DFT results

crystal & space group & system & method & remark & result \\
\hline
BaCuBi & P6̄m2, No. 187 & (112̄0) surface plane, thickness t = 11.6 Å & r²SCAN & - & ionization energy 3.28 eV \\
At & Cmce & sheet, 2 layers & rVV10 & - & ionization energy 5.67 eV \\
ZrS₂I₂ & - & freestanding sheet & r²SCAN+rVV10 & - & electron affinity 4.57 eV \\
Pt₃In & I4/mmm, No. 139 & - & MS-B86bl & doubtful: it includes the strain energy of another functional's geometry & energy of formation -0.28 eV/atom \\
gallium diiodide (GaI₂) & C2, No. 5 & (100) surface plane, thickness t = 16.5 Å & PET-OMat-S (machine-learned potential) & - & surface energy 0.02 J/m2 \\
Zr₂CoS₄ & Cm, No. 8 & (010) surface plane, thickness t = 8.9 Å & GGA-PBEsol & - & work function 4.51 eV \\
Al₃B₅P₅As₃ & P3m1, No. 156 & Se_P (site 1 of 5), 1 of 15 replaced & OFR2 & doubtful: it includes the strain energy of another functional's geometry & substitution energy 1.25 eV \\
KAgSiF6 & P312 & Mg substituting for Ag, 1 in 6 & r²SCAN & doubtful: the result may have an error that comes from the set-up or the analysis & largest spin moment on one atom 0.143 μB \\
Na4Ca2Ge2ICl11 & P1 & close pair & HSE & - & calculated widest gap near the Fermi level 4.522 eV; calculated gap between filled and empty levels 4.522 eV; interaction energy of the pair (negative for attraction) -0.017 eV \\
NiCuGa₄ & Fmmm, No. 69 & Li_Ni, 1 of 4 replaced & r²SCAN & - & mean distance from the doped site to its 10 nearest neighbours 2.559 Å; change in volume per atom 1.389 % \\
Pb5CdS6 & P-3m1 & (10-10) surface, 7.1 Å film & MS-PBEl & - & electron affinity 3.88 eV \\
TiNbMo & P3m1 & (11-20) surface, 4.5 Å film & optB88-vdW & - & density of states within about 0.2 eV of the Fermi level 1.502 states/eV per atom \\
AlAsSiS & P3m1, No. 156 & freestanding sheet, 2L & r²SCAN+D4+SOC & - & hole mass (harmonic mean over directions) 0.183 m_e \\
Sr₂Rh₅Zn₅ & Pmmm, No. 47 & V_Zn⁰ (next to 4 Rh and 4 Zn), 24-atom host supercell, chemical potentials taken from the elemental phases & r²SCAN & - & defect formation energy 1.85 eV \\
Ni₃Cu₃S₈ & R3̄m, No. 166 & Li_Cu (6-fold site), 1 of 6 replaced & GGA-PBEsol & - & substitution energy -0.75 eV \\
RuCu & - & (112̄0)-cut slab, ≈8 Å thick, Ru → Mn substitution at the outermost Ru sites & GGA-PBEsol & - & density of states within about 0.2 eV of the Fermi level 0.960 states/eV per atom; spin polarisation near the Fermi level 24.45 %; largest spin moment on one atom 3.764 μB \\
MnPd₅Si & P4/mmm, No. 123 & Mn_Si⁰, 28 atoms/cell & r²SCAN & - & density of states within about 0.4 eV of the Fermi level 0.474 states/eV per atom; spin polarisation near the Fermi level 3.31 %; net spin moment of the cell 21.74 μB; largest spin moment on one atom 4.252 μB \\
LaYAgCu & - & (110)-cut slab, thickness ≈ 8 Å & HSE12s & - & density of states within about 0.2 eV of the Fermi level 0.717 states/eV per atom \\
CoCu₂Al₈ & C2/m, No. 12 & (001) surface plane, thickness t = 14.9 Å & HSEsol & - & work function 4.27 eV \\
Mg₃Zr₄ & P6₃/m, No. 176 & (0001) surface plane, thickness t = 7.5 Å & r²SCAN+rVV10 & - & work function 4.07 eV \\
B1 neptunium monotelluride & - & Br_Te, 1 of 16 replaced & GGA-PBEsol & - & density of states within about 0.4 eV of the Fermi level 3.377 states/eV per atom; spin polarisation near the Fermi level 86.02 %; net spin moment of the cell 71.3 μB; largest spin moment on one atom 3.879 μB \\
CaPb₂Te₃ & - & (010)-cut slab, ≈10 Å thick, Ca → Ba substitution at the outermost Ca sites & GGA-PBEsol & - & electron affinity 3.16 eV \\
YTaN₂ & Pnma, No. 62 & (010) surface plane, thickness t = 8.0 Å & r²SCAN & - & work function 3.50 eV \\
NaPrTiO₄ & P4/nmm, No. 129 & - & HSE & - & largest spin moment on one atom 1.861 μB \\
Pd₂₀Te₇ & R3̄, No. 148 & Sn_Pd (site 1 of 4), 1 of 20 replaced & r²SCAN & - & density of states within about 0.4 eV of the Fermi level 0.468 states/eV per atom \\
FeIr₃ & Pm3̄m, No. 221 & - & OFR2 & doubtful & largest spin moment on one atom 2.885 μB \\
Ga₂BP₃ & Cm, No. 8 & Hg_B, 1 of 6 replaced & r²SCAN & - & lattice constant a 6.393 Å; lattice constant b 11.05 Å; lattice constant c 6.413 Å; mean distance from the doped site to its 4 nearest neighbours 2.474 Å; change in volume per atom 3.903 % \\
Y6AuAg5 & P2/m & - & r²SCAN & - & density of states within about 0.4 eV of the Fermi level 0.657 states/eV per atom \\
Ni5AuIn2 & I4/mmm & - & PBEsol+DMFT & - & largest lasting moment of a d shell in the paramagnet 0.320 μB; largest instantaneous moment of a d shell 1.018 μB; mass enhancement of the quasiparticles 1.833 \\
V₂Co₃Ni & C2, No. 5 & - & r²SCAN & doubtful & mean distance from Ni to its 12 nearest neighbours 2.519 Å; mean distance from Co to its 12 nearest neighbours 2.523 Å \\
NaAgGaAlO₄ & I4̄, No. 82 & - & GGA-PBEsol & - & energy of formation -1.91 eV/atom \\
PdAl₃ & Pnma, No. 62 & Ge_Al (9-fold site), 1 of 24 replaced & GGA-PBEsol & - & substitution energy 0.47 eV \\